Mg2Zn2Se3Te (space group P3m1)
functional: r²SCAN
elastic constant C33: 101.4 GPa
elastic constant C44: 16.25 GPa
Poisson's ratio (Hill average): 0.325
longitudinal speed of sound in a polycrystal: 4.252 km/s
transverse speed of sound in a polycrystal: 2.164 km/s
elastic Debye temperature: 243.6 K

Al3 Cu1 Ni2 (space group P3m1, No. 156)
functional: r²SCAN
elastic constant C33: 304.3 GPa
elastic constant C44: 62.14 GPa
Poisson's ratio (Hill average): 0.311
longitudinal speed of sound in a polycrystal: 6.197 km/s
transverse speed of sound in a polycrystal: 3.244 km/s
elastic Debye temperature: 462.2 K

C1 Se2 (space group P4<sub>2</sub>/mnm, No. 136)
functional: rVV10
elastic constant C33: 10.85 GPa
elastic constant C44: 3.19 GPa

Ba1 Ge2 O6 Zn1 (space group R-3, No. 148)
functional: r²SCAN
elastic constant C33: 198.3 GPa
elastic constant C44: 19.27 GPa
Poisson's ratio (Hill average): 0.313
longitudinal speed of sound in a polycrystal: 5.805 km/s
transverse speed of sound in a polycrystal: 3.028 km/s
elastic Debye temperature: 416.9 K